Ga6 Se7 (P2₁/m, No. 11) / PET-OMAD-S (machine-learned potential) (remark: doubtful: it relaxed to a cell whose proportions differ from the given one's by over 8%) / V/N: 22.0 A^3/atom